DFT results

Compound; Space group; System; Method; Remark; Result
α-cristobalite SiO2(101) with 4.9 single silanols per nm²; -; "O atom (in C2H7O2Si; bonded to H and O; accepting an H bond from O, donating an H bond to O) of the adsorbed product of the step O-SiMe2(NMe2)* + H2O2 → O-SiMe2(OOH)* + HNMe2 (earlier: SiMe2(NMe2)2 binds at O-H and loses NMe2 as HNMe2), coverage 0.61 per nm²"; HSE06 ΔSCF on r²SCAN+rVV10 geometries; "not checked against measurements; the product may have lower forms; less sure, as electrons probably drifted into a level that the hole pulls down"; core-level O 1s binding-energy shift (relative to O bonded to H and O in gaseous H2O2) -1.51 eV
Si(100) (2×1) surface with two H per dimer, one on each dimer atom; -; reaction Si-H* + SiPh(OMe)3 → Si-SiPh(OMe)2* + MeOH (ligand exchange on a hydrogen-ended surface), 1.18 nm² cell; ωB97M-V//r²SCAN+rVV10; not checked against measurements; "activation barrier (from the adsorbed state) 2.01 eV; transition-state energy (relative to the separated reactants) 1.37 eV; reverse barrier (from the adsorbed products) 1.20 eV; overall barrier (largest rise from any state to a later one, desorption included) 2.01 eV"
hcp Ru(10-10) on both sides of 6.9 N atoms per nm²; -; listed from the bottom up, close-packed rows parallel; PBEsol + Landauer transport; "the same calculation in r2SCAN missed its lab check on sharp joins of pure metals; an idealized interface"; "specific resistance 0.731 fΩ m²; mean electron reflection probability 50.7 %; Landauer conductance per area 0.6941 ×10¹⁵ S/m²"
Ir(111)-(2×2) with 0.25 ML of O in fcc sites; -; "C atom (in C3H9Si; bonded to 3 H and Si; one of 3 alike) of reacted SiMe3Cl (split into C3H9Si (on O) and Cl (on Ir)), coverage 0.98 per nm²"; PBEsol ΔSCF on r²SCAN+rVV10 geometries; "not checked against measurements; other products may be lower"; core-level C 1s binding-energy shift (relative to C bonded to 3 H and Si in gaseous SiMe3Cl, after adding the adsorbate-free surface's work function) -1.08 eV
baddeleyite-type hafnium oxide; -; Hg-for-Hf substitution, net spin 1 μB at charge -1 and 0 μB at charge -2; HSE; such values missed their lab check; emission width at 0 K (electron capture at charge -1) 0.49 eV
Ta2Si (ditantalum silicide); I4/mcm, #140; interstitial Si; RPBE + dilute-defect thermodynamics; "not checked against measurements; a host atom left its site as it relaxed"; effective formation energy at low temperature (stoichiometric crystal) 5.03 eV
gas-phase reaction BiMe2(hmds) → BiMe2 + hmds; -; hmds: bis(trimethylsilyl)amido; r²SCAN-D4//PBE0-D3(BJ); not checked against measurements; bond dissociation enthalpy at 298 K 228.3 kJ/mol
elementary step CH2CHCHC* → CHCHCHC* + H* on Si-terminated MoSi2(10-11) (hexagonal phase); -; -; RPBE//rev-vdW-DF2; not checked against measurements; reaction energy (each species adsorbed separately) 0.03 eV